Calculated properties

According to HSE06 on r2SCAN geometries, an O atom (bonded to 1 Ga and 3 Zn; to 1 Ga and 2 Zn without the defect; 3.00 Å from the defect) at an O vacancy holding two H (charge 0; as two H on metals; the missing O was bonded to 4 Zn; nearest metals Zn at 1.6 Å, Zn at 2.1 Å, Zn at 2.1 Å, Zn at 2.7 Å and Zn at 3.5 Å) in amorphous gallium zinc oxide with an atomic Ga:Zn ratio of 1:5 (remark: such values missed their lab check; a learned potential made the glass; includes a lasting rearrangement of the glass; the sign means little, as η is near 1) has a quadrupole coupling C_Q of ¹⁷O of 2.72 MHz.
At the PBEsol ΔSCF on r2SCAN+rVV10 geometries level, a Hf atom (in Cl2Hf; bonded to 2 Cl, and to 3 O of the surface) of the adsorbed product of the step O-H* + O-HfCl3* → (O)2HfCl2* + HCl (earlier: HfCl4 binds at O-H and loses Cl as HCl) on hydroxylated m-HfO2(001) at a bridging OH coverage of 7.6 nm⁻² (coverage 0.95 per nm²) (remark: its lab check passed, but had no case like this; the product may have lower forms; less sure for a transition metal in a compound) shows a core-level Hf 4f7/2 binding-energy shift (relative to the substrate's own line) of 0.25 eV.
According to CCSD(T)//ωB97X-D3(BJ), the gas-phase dissociative electron attachment e⁻ + Zr(OEt)2 → Zr(OEt)⁻ + OEt (remark: not checked against measurements; a ground state's spin is unsure; a structure keeps a stray imaginary mode) has a thermochemical threshold energy at 0 K of 4.61 eV.
According to r2SCAN+rVV10, the reaction SbH* → Sb* + H* (decomposition of an adsorbed fragment; the group's H moves to a surface Ge atom that is two bonds from its site) bridging the two atoms of one dimer (Ge and Ge) on Si(001)-2×1 topped by a layer of Ge and otherwise clean (2.36 nm² cell) has a change in the cell's outward dipole (at the transition state, from the surface before the step) of -0.11 e Å, a Hirshfeld charge of the reacting Ge atom (at the transition state) of 0.02 e, a Hirshfeld charge of the reacting Sb atom (at the transition state) of 0.04 e and a Hirshfeld charge of the reacting H atom (at the transition state) of -0.07 e.
At the PBEsol ΔSCF on r2SCAN+rVV10 geometries level, a Cl atom (in Cl3Si; bonded to Si; one of 3 alike) of the adsorbed product of the step O-H* + SiCl4 → O-SiCl3* + HCl on hydroxylated wurtzite ZnO(10-10), with 3.0 terminal OH, 3.0 bridging OH and 3.0 H2O per nm² of surface (coverage 0.75 per nm²) (remark: its lab check passed, but had no case like this; the product may have lower forms) shows a core-level Cl 2p3/2 binding energy (from the vacuum level of the adsorbate-free surface, calibrated to one measured line) of 204.70 eV.
At the rev-vdW-DF2 with HSE06 band edges level, a Pb substitutional on Zr (PbZr) in zircon-type ZrSiO4 (with the pure elements as reservoirs) (remark: not checked against measurements) shows a formation energy with Fermi level in mid gap of 9.03 eV and a most stable charge with Fermi level in mid gap of 0.00 e.
At the B2GP-PLYP-D3(BJ)//ωB97X-D3(BJ) level, the gas-phase ion-pair formation e⁻ + La(NH2)(OiPr)2 → La(OiPr)2⁺ + NH2⁻ + e⁻ (remark: not checked against measurements) shows a thermochemical threshold energy at 0 K of 7.85 eV.
At the rev-vdW-DF2 level, the SiHCl3* → SiCl3* + H* step on Si-terminated t-WSi2(112) at a CO precoverage of 9.6 nm⁻² (1.24 nm² cell) (remark: this method missed its lab check on clean surfaces' barriers; the surface itself rearranges; the layer rearranges into a lower form than its reference; the layer has a lower arrangement that the search missed; the barrier may be far too high, as the path may not begin at the reactant's lowest pose; the saddle has no imaginary mode on a rigid slab; a structure isn't fully relaxed; counts from the reactant's rearranged layer; the top may be too high, as its layer is in a higher form than the reactant's; the search may have missed a lower arrangement of the layer; may include a further rebuilding of the surface; the layer is metastable; the saddle is mainly another motion than the bond's breaking) shows an activation barrier from the adsorbed reactant of 1.56 eV.
According to PBEsol on rescaled r2SCAN geometries, a freestanding 1.14-nm-thick (001)-oriented thin film of TaP (tantalum phosphide) (space group #109) (8 atomic layers, unlike faces with the top one Ta-terminated, with 9 F atoms/nm² adsorbed in an ordered layer on the top face) (remark: not checked against measurements) has an adsorption energy per F atom (against ½ F2, negative if bound, without zero-point energy) of -4.90 eV.
At the r2SCAN+rVV10 level, an N atom (in NH2; bonded to 2 H, and to 2 Rh of the surface) of the adsorbed product of the step NH3 → NH2* + H* (NH3 dissociates at a bond to H) on bare Rh(111) (coverage 1.01 per nm²) (remark: the product may have lower forms) shows a bond length N-H of 1.02 Å, a shortest bond length N-Rh (to the surface) of 2.04 Å, a longest bond length N-Rh (to the surface) of 2.06 Å and a height above the adsorbate-free surface's top heavy atom of 1.7 Å.
According to rev-vdW-DF2, an ordered monolayer of the phosphonic acid C12H27O3P (R-PO(OH)2 → RPO3H* + ½ H2, R = dodecyl) on bare Re(0001) substrate (5.08 molecules per nm², 1 per cell) (remark: this kind of calculation missed its lab check) has a monolayer thickness (from the uncoated surface's top atom to the molecules', not counting H) of 16.2 Å.
At the harmonic transition-state theory on RPBE//rev-vdW-DF2 level, the reaction Ir(MeCp)(chd)* + H* → Ir(chd)* + MeCpH* on Ir(211) (MeCpH: 1-methylcyclopentadiene, chd: 1,3-cyclohexadiene) (remark: an adsorbate's ring lies on the surface, and has nearly left its metal; the saddle is only one stage's, and another may be higher; DFT didn't follow the whole path) shows a log10 of the forward rate constant in s⁻¹ (200 °C, per site at unit coverages) of -14.1, a log10 of the forward rate constant in s⁻¹ (300 °C, per site at unit coverages) of -9.4 and a log10 of the forward rate constant in s⁻¹ (400 °C, per site at unit coverages) of -6.1.
At the RPBE on rescaled r2SCAN geometries level, a freestanding [001]-oriented nanowire, 0.93 nm in diameter, of ZrSi2 (zirconium silicide) (space group #63) (15 atoms per repeat, as Zr5Si10, 300 K, current along the wire) (remark: not checked against measurements; partly reconstructed from the ideal cut; very sensitive to the Fermi level) shows a ballistic conductance of 2.26 G₀, a ballistic conductance per cross-sectional area of 0.252 ×10¹⁵ S/m², a ratio to the bulk's ballistic conductance per area of 0.662, a ratio to the bulk's conductivity (at the same constant relaxation time) of 0.464 and a share of the ballistic conductance in the majority spin channel of 51 %.
According to ωB97X-V, the homogeneous gas-phase addition reaction MoO2(acac)2 + CH3OH → MoO(CH3O)(acac)2(OH) (acac: acetylacetonate) has a Hirshfeld charge on the Mo in the product of 0.98 e.
At the r2SCAN with a full core hole level, an O atom (of a hydroxyl; neighbours Ga at 1.89 Å (which has 4 O), Ga at 2.15 Å (5 O); H at 0.999 Å; 1.0 Å from the defect) at interstitial H (charge +1; as a hydroxyl; nearest metals Ga at 2.4 Å, Zn at 2.6 Å, Zn at 2.6 Å, Ga at 2.6 Å and Zn at 2.7 Å) in amorphous gallium zinc oxide with an atomic Ga:Zn ratio of 1:1 (1 eV broadening, energy scale calibrated to ZnO's measured peak) (remark: such values missed their lab check; a learned potential made the glass) shows an onset of the O K-edge absorption (where the cross-section reaches 0.25 Mb) of 533.19 eV, a centroid of the O K-edge absorption (over 528 to 548 eV) of 539.58 eV, a peak energy of the O K-edge absorption (1st of 2 peaks) of 536.1 eV and a peak energy of the O K-edge absorption (2nd of 2 peaks) of 540.1 eV.
According to PBEsol on HSE06 geometries, a Te substitutional on O (TeO) in β-Ga2O3 (charge +1, spin 1/2, on the O site with 3 Ga at a mean 1.91 Å, about Cs symmetry, nucleus: Ga with 5 O at 1.90 to 2.14 Å and 1 Te at 2.53 Å, 2.53 Å from the atom with the most spin, mean of 2 alike) (remark: this charge is never the stable one) has a quadrupole coupling eQVzz/h of ⁶⁹Ga of -19.6 MHz and a net spin on the atom (in its Voronoi cell) of 0.019 electrons.
At the r2SCAN on r2SCAN+rVV10 geometries level, a C atom (in C3H6O2; bonded to 3 H and C) of reacted EtCOOH (turned into C4H9O2 (with CH3 from the slab, on Si)) on amorphous SiO2 surface with OSiMe3 and OH densities of 2.1 and 2.1 nm⁻², respectively (coverage 0.69 per nm²) (remark: one small patch, and a learned potential made the glass; the surface is metastable, as it has a lower form; other products may be lower) shows a Bader charge of C (ground state) of -0.03 e, a Bader charge of C (with the core hole, counting its charge) of -1.10 e and an adsorbate's gain of Bader electrons with the core hole (which overstates the charge transfer) of 0.11.
According to r2SCAN+rVV10, the reaction O-H* + Si2Cl6 → O-Si(SiCl3)Cl2* + HCl (first ligand exchange; SiCl3 = trichlorosilyl) on 4H-SiC(0001) fully OH-covered, one OH per top Si atom (0.98 nm² cell) (remark: on the hexagonally stacked one of this polytype's two terraces) has a zero-point correction to the activation barrier (from the adsorbed state) of -0.01 eV, a zero-point correction to the transition-state energy (relative to the separated reactants) of 0.00 eV, a zero-point correction to the adsorption energy before reaction of 0.01 eV and a zero-point correction to the reaction energy (from the separated reactants to the separated products) of -0.12 eV.
According to binary-encounter-Bethe (BEB) theory on Hartree-Fock orbitals with an ωB97M-V threshold, gaseous SnMe3(acac) (name: (acetylacetonato)trimethyltin) (remark: this method missed its lab check) has a peak total electron-impact ionization cross section of 26.3 Å².
At the HISS + one-dimensional multiphonon theory with HSE06 coupling level, the Zn-Si pair (ZnGa–SiGa) in InGaZnO4 (indium gallium zinc oxide) (space group #10) (with its cations ordered, net spin 1 μB at charge +1 and 0 μB at charge 0) (remark: the carrier changes its orbital on the way; from an extrapolated curve; such values missed their lab check badly, and real capture can be far faster) shows a direct multiphonon capture cross-section at 300 K (hole capture at charge 0) of 5.7e-15 cm².
According to RPBE on r2SCAN geometries, Hf on W's site in amorphous Ta40W35Si25 (mean over sites) (remark: not checked against measurements; a learned potential made the glass; only 2 sites gave a value) has a substitution energy (against bulk Hf and bulk W) of -0.15 eV.
At the RPBE//r2SCAN+rVV10 level, the reaction O-H* + AlCl3 → O-AlCl2* + HCl (first ligand exchange) on hydroxylated ZrO2(-111) of the monoclinic phase, with 2.3 terminal and 2.3 bridging OH groups and 2.3 H2O per nm² (1.33 nm² cell) (remark: r2SCAN+rVV10 missed its lab check on barriers; a higher saddle may lie on the way; other bonds change too) shows an activation barrier (from the adsorbed state) of 1.07 eV, a transition-state energy (relative to the separated reactants) of -0.56 eV, a reverse barrier (from the adsorbed products) of 0.52 eV and an overall barrier (largest rise from any state to a later one, desorption included) of 1.07 eV.
At the r2SCAN+rVV10 level, a freestanding ZrO2 membrane with (001) faces and 6 cation layers, derived from the monoclinic P21/c polymorph (2×1 cell, bare, doped with 1 Mg for Zr and 1 O vacancy per 54 Å² cell, dopants in the middle layers) (remark: not checked against measurements; the doped film is only metastable) shows a solution energy (taking up rock-salt MgO and giving off monoclinic ZrO2) of 1.516 eV per Mg and a magnitude of the change on doping in the vacuum-level step of 0.25 eV.
At the r2SCAN on HSE06 geometries level, Au on C's site in C (space group Fd-3m) (charge 0, spin 3/2, about Td symmetry) shows a net spin on all the Au atoms of 0.62 electrons and a net spin on all the C atoms of 2.38 electrons.
At the r2SCAN on r2SCAN+rVV10 geometries level, the reaction Ge-O + NH3 → Ge-NH2 + H-O of one molecule with one Ge-O bond in a-GeO2 (at one 1.75 Å bond picked for a low transition state, with the attacked Ge bonded to 4 O, and the leaving O to 2 Ge at an angle of 160° to the bond) (remark: the same calculation in r2SCAN+rVV10 missed its lab check on reaction energies; a learned potential made the glass; the product is barely a minimum) shows a reaction energy (from the free gas and the empty glass, negative if favourable) of -0.05 eV.
At the r2SCAN ΔSCF on r2SCAN+rVV10 geometries level, a C atom (in C4F5; bonded to 2 C and F; C-C 1.33 to 1.40 Å, C-F 1.44 Å) of reacted hexafluorobutadiene (split into C4F5 (on Mg and O) and F (on Mg)) on clean MgO(100) (coverage 0.71 per nm²) (remark: not checked against measurements; other products may be lower) shows a core-level C 1s binding-energy shift (relative to C bonded to 2 C and F in gaseous C4F6) of -2.35 eV, an initial-state part of the C 1s shift (relative to C bonded to 2 C and F in gaseous C4F6) of -1.21 eV and a final-state (screening) part of the C 1s shift (relative to C bonded to 2 C and F in gaseous C4F6) of -1.14 eV.
According to r2SCAN+rVV10, a shorted capacitor of polar (Pca21) Hf0.5Zr0.5O2 (001) on Ti-ended TiN(111) and under Ta-ended TaN(111) (8 cation planes thick, ordered alloy, rock-salt TiN and rock-salt TaN strained to fit the film, abrupt single-domain model, polarization counted from cubic fluorite, polarized toward the top interface, at the interface that the polarization points toward) (remark: not checked against measurements) has an areal density of contacts from the film's Hf to the electrode's Ta of 15.1 per nm², a shortest length of contacts from the film's Hf to the electrode's Ta of 2.91 Å and a mean length of contacts from the film's Hf to the electrode's Ta of 3.35 Å.
At the r2SCAN-D4//ωB97X-D3(BJ) level, the gas-phase insertion SiH(N(CH3)2)3 + SiF2 → CH3N(CH3)Si(N(CH3)2)(SiHF2)N(CH3)CH3 (remark: the same calculation in ωB97M-V missed its lab check on activation energies) shows an activation enthalpy at 298 K (from separated reactants, singlet path) of 43.3 kJ/mol.
At the r2SCAN level, O hopping between interstitial positions in diamond-cubic Ge (path: the lowest for long-range travel, charge 0) (remark: this method missed its lab check) shows a lowest principal value of the saddle's elastic dipole less the ground state's orientation average (positive if it expands the crystal) of -8.8 eV, a middle principal value of the saddle's elastic dipole less the ground state's orientation average (positive if it expands the crystal) of 0.6 eV and a highest principal value of the saddle's elastic dipole less the ground state's orientation average (positive if it expands the crystal) of 5.8 eV.
According to TASK, the near-interface C_Si centre for SiO2 on the polar faces of 4H-SiC, interface model 3 (0.8 Å into the 4H-SiC from interface 1, the Si face, (0001), of 4H-SiC against SiO2, at a site bonded to 3 C + 1 O) (remark: one site in one model; shallow levels aren't counted) has a stable charge with the Fermi level at the VBM of 4H-SiC of 0.00 e and a stable charge with the Fermi level at the CBM of 4H-SiC of -2 e.
At the ωB97M-V/C-PCM//B3LYP-D4 level, the aqueous cleavage of the Si-O bond of SiF3-OSiH3 (a cluster model of SiO2) by F⁻ (1 further explicit water, etchant at 1 mol/L, associative path) (remark: this method missed its lab check; the change with temperature is unreliable; with so few waters the barrier may be far off) shows a log10 of the Eyring rate per bond in s⁻¹ (80 °C, 1 mol/L of etchant) of 1.7.
At the optB88-vdW//rev-vdW-DF2 level, SiH3CH3 adsorbed on silicon-terminated C54-TiSi2(111) after deposition of 8.8 at./nm² of silicon (1.36 nm² cell) (remark: the same calculation in rev-vdW-DF2 missed its lab check on clean surfaces) shows an adsorption energy (negative if bound) of -0.37 eV.